DFT results

r2SCAN predicts that UTcIr2 [P4/mmm] has a calculated E_gap of 0.00 eV.
r2SCAN+rVV10 gives monoclinic Sr₂PdCu [P2₁/m, monoclinic] a calculated E_gap of 0.00 eV.
DD-RSH-CAM with spin-orbit coupling gives monoclinic SbAs₃Se₆ [P2₁/m, monoclinic] a calculated E_gap of 0.86 eV.
an optimally tuned hybrid with spin-orbit coupling gives Cu2CdSiTe2S2 [C2] a calculated E_gap of 1.72 eV.
HSEsol predicts that rhombohedral CaSb₂Te₄ [R3̄m, rhombohedral] has a calculated E_gap of 0.77 eV.
HSE06 predicts that monoclinic Cu₂MgSiTe₃S [Cm, monoclinic] has a calculated E_gap of 1.78 eV.
r2SCAN gives AgSn2Sb3 [Immm] a calculated E_gap of 0.00 eV.
r2SCANh gives Zn16Hf7ZrO32 [C2/m] a calculated E_gap of 4.27 eV.